{"formula": "Hf₂MgLiB₆", "sg": "R3m", "xc": "DFT-r2SCAN", "total magnetic moment per atom [μ_B/atom]": 0.00}
{"formula": "VS₂", "sg": "R3", "xc": "r²SCAN+rVV10", "remark": "the magnetic order is undecided", "total magnetic moment per atom [μ_B/atom]": 0.02}
{"formula": "PdRuV", "sg": "P4/nmm", "xc": "DFT-r2SCAN", "total magnetic moment per atom [μ_B/atom]": 0.00}
{"formula": "InTa", "sg": "P4/nmm", "xc": "DFT-r2SCAN", "total magnetic moment per atom [μ_B/atom]": 0.00}
{"formula": "SnSi₉", "sg": "P2₁", "xc": "DFT-r2SCAN", "total magnetic moment per atom [μ_B/atom]": 0.00}
{"formula": "La3BeAlO7", "sg": "P63", "xc": "r²SCAN+U", "total magnetic moment per atom [μ_B/atom]": 0.00}
{"formula": "Ga₂CuRh", "sg": "Fm3̄m", "xc": "DFT-r2SCAN", "total magnetic moment per atom [μ_B/atom]": 0.00}
{"formula": "CoP", "sg": "P2₁/c", "xc": "DFT-r2SCAN", "remark": "the magnetic order is undecided", "total magnetic moment per atom [μ_B/atom]": 0.01}
{"formula": "Ta8SnBi", "sg": "P4mm", "xc": "r²SCAN+rVV10", "total magnetic moment per atom [μ_B/atom]": 0.00}
{"formula": "MnN", "sg": "P4̄m2", "xc": "DFT-r2SCAN", "remark": "the magnetic order is undecided", "total magnetic moment per atom [μ_B/atom]": 0.00}
{"formula": "SnAl₂Ba₂GeN₆", "sg": "P2₁", "xc": "DFT-HSE06", "total magnetic moment per atom [μ_B/atom]": 0.00}
{"formula": "K₂Sb₄O₁₁", "sg": "R3̄c", "xc": "DFT-r2SCAN", "total magnetic moment per atom [μ_B/atom]": 0.00}
{"formula": "Ca₉Sb₂Te₆", "sg": "R3̄", "xc": "r²SCAN+rVV10", "total magnetic moment per atom [μ_B/atom]": 0.00}
{"formula": "SnNbB", "sg": "Cmcm", "xc": "r²SCAN+rVV10", "total magnetic moment per atom [μ_B/atom]": 0.00}
{"formula": "InGeO3", "sg": "P-31m", "xc": "DFT-r2SCAN", "total magnetic moment per atom [μ_B/atom]": 0.00}
{"formula": "ZrPt₂Ce₈O₂₀", "sg": "C2/m", "xc": "DFT-r2SCAN", "total magnetic moment per atom [μ_B/atom]": 0.00}
{"formula": "TlLiI₄", "sg": "I4̄", "xc": "r²SCAN+rVV10", "total magnetic moment per atom [μ_B/atom]": 0.00}
{"formula": "Ta3Ru", "sg": "Pm-3n", "xc": "DFT-r2SCAN", "total magnetic moment per atom [μ_B/atom]": 0.00}
{"formula": "NH4GeCl3", "sg": "Pna21", "xc": "r²SCAN+rVV10", "total magnetic moment per atom [μ_B/atom]": 0.00}
{"formula": "Cd₅S₅H₂BrCl", "sg": "Cmc2₁", "xc": "HSE06+D3", "total magnetic moment per atom [μ_B/atom]": 0.00}
{"formula": "CdBeTe2", "sg": "P-4m2", "xc": "r²SCAN+rVV10", "total magnetic moment per atom [μ_B/atom]": 0.00}
{"formula": "ZnCdRb₂H₂Te₂", "sg": "Pna2₁", "xc": "r²SCAN+rVV10", "total magnetic moment per atom [μ_B/atom]": 0.00}
{"formula": "NiBiCaSbO₆", "sg": "Pc", "xc": "DFT-HSE06", "total magnetic moment per atom [μ_B/atom]": 0.00}
{"formula": "SnPtAc", "sg": "P6̄2m", "xc": "DFT-r2SCAN", "total magnetic moment per atom [μ_B/atom]": 0.00}